{"compound": "tetragonal Co2LaGeP", "space_group": "I4mm, No. 107", "method": "r2SCAN", "wavelength (dip in reflectance) [nm]": 540, "reflectance (dip in reflectance) [%]": 38}
{"compound": "orthorhombic Ni6MgSc5", "space_group": "Immm, No. 71", "method": "r2SCAN", "wavelength (dip in reflectance) [nm]": 490, "reflectance (dip in reflectance) [%]": 34}
{"compound": "tetragonal Ga2PtRhSr", "space_group": "I-4m2, No. 119", "method": "r2SCAN", "wavelength (dip in reflectance) [nm]": 700, "reflectance (dip in reflectance) [%]": 55}
{"compound": "rhombohedral TiHf4Sc3N8", "space_group": "R-3m, No. 166", "method": "r2SCAN", "wavelength (dip in reflectance) [nm]": 460, "reflectance (dip in reflectance) [%]": 6}
{"compound": "SrAl3", "space_group": "P63/mmc", "method": "r2SCAN", "wavelength (dip in reflectance) [nm]": 440, "reflectance (dip in reflectance) [%]": 63}
{"compound": "tetragonal GaNiSrGe2", "space_group": "I-4m2, No. 119", "method": "r2SCAN", "wavelength (dip in reflectance) [nm]": 410, "reflectance (dip in reflectance) [%]": 39}
{"compound": "Li6CdIn", "space_group": "Amm2", "method": "r2SCAN", "wavelength (dip in reflectance) [nm]": 520, "reflectance (dip in reflectance) [%]": 62}
{"compound": "monoclinic Sc6BiTe5", "space_group": "C2/m, No. 12", "method": "r²SCAN+rVV10", "wavelength (dip in reflectance) [nm]": 680, "reflectance (dip in reflectance) [%]": 24}